Calculated properties

Crystal & Space group & Functional & Result \\
\hline
Cu2ZnSiSe2S2 & Fmm2 & r²SCAN & modulus of the zinc nuclear quadrupole coupling e²Qq/h 8.64 MHz; highest nuclear quadrupole resonance frequency of zinc 2.59 MHz; EFG tensor eigenvalue V$_{zz}$ for Si -0.20 ×10²¹ V/m²; asymmetry parameter η of the Si EFG tensor 0.38; EFG tensor eigenvalue V$_{zz}$ for Se 24.0 ×10²¹ V/m²; asymmetry parameter η of the Se EFG tensor 0.69 \\
Pd$_4$La$_4$Sr & I4/m & r²SCAN & modulus of the lanthanum nuclear quadrupole coupling e²Qq/h 22.1 MHz; highest nuclear quadrupole resonance frequency of lanthanum 4.73 MHz; EFG tensor eigenvalue V$_{zz}$ for Pd -6.12 ×10²¹ V/m²; asymmetry parameter η of the Pd EFG tensor 0.10; modulus of the palladium nuclear quadrupole coupling e²Qq/h 97.6 MHz; highest nuclear quadrupole resonance frequency of palladium 29.2 MHz \\
PdRh$_2$RuLa$_6$ & R3 & r²SCAN & modulus of the palladium nuclear quadrupole coupling e²Qq/h 107 MHz; highest nuclear quadrupole resonance frequency of palladium 32.0 MHz \\
Al$_8$GaPd$_2$ & C2/m & r²SCAN & modulus of the gallium nuclear quadrupole coupling e²Qq/h 25.9 MHz; highest nuclear quadrupole resonance frequency of gallium 14.0 MHz \\
PdPt2Cu2 & Cmmm & r²SCAN & modulus of the copper nuclear quadrupole coupling e²Qq/h 7.91 MHz; highest nuclear quadrupole resonance frequency of copper 4.03 MHz \\
BiGaIn & P2$_1$/m & r2SCAN+rVV10 & modulus of the gallium nuclear quadrupole coupling e²Qq/h 19.4 MHz; highest nuclear quadrupole resonance frequency of gallium 10.3 MHz; EFG tensor eigenvalue V$_{zz}$ for Bi -23.5 ×10²¹ V/m²; asymmetry parameter η of the Bi EFG tensor 0.18; modulus of the bismuth nuclear quadrupole coupling e²Qq/h 239 MHz; highest nuclear quadrupole resonance frequency of bismuth 39.8 MHz \\
In$_6$MgCa & P$\bar{6}$m2 & r²SCAN & modulus of the magnesium nuclear quadrupole coupling e²Qq/h 0.459 MHz; highest nuclear quadrupole resonance frequency of magnesium 0.138 MHz \\
ScCd$_2$SbO$_6$ & R3 & r²SCAN & modulus of the antimony nuclear quadrupole coupling e²Qq/h 5.03 MHz; highest nuclear quadrupole resonance frequency of antimony 1.51 MHz \\
AuCoV$_6$ & Pm$\bar{3}$ & r²SCAN & modulus of the cobalt nuclear quadrupole coupling e²Qq/h 7.23 MHz; highest nuclear quadrupole resonance frequency of cobalt 1.55 MHz \\
DyCoGe & Pnma & r²SCAN & modulus of the germanium nuclear quadrupole coupling e²Qq/h 19.9 MHz; highest nuclear quadrupole resonance frequency of germanium 3.23 MHz \\
SnBiLiCl$_6$ & P$\bar{3}$1c & r2SCAN+rVV10 & modulus of the bismuth nuclear quadrupole coupling e²Qq/h 40.7 MHz; highest nuclear quadrupole resonance frequency of bismuth 6.79 MHz; EFG tensor eigenvalue V$_{zz}$ for Sn 0.139 ×10²¹ V/m²; asymmetry parameter η of the Sn EFG tensor 0.00; EFG tensor eigenvalue V$_{zz}$ for Cl 9.89 ×10²¹ V/m²; asymmetry parameter η of the Cl EFG tensor 0.76 \\
CaOBr2 & Cm & r²SCAN & modulus of the oxygen nuclear quadrupole coupling e²Qq/h 14.4 MHz; highest nuclear quadrupole resonance frequency of oxygen 4.31 MHz \\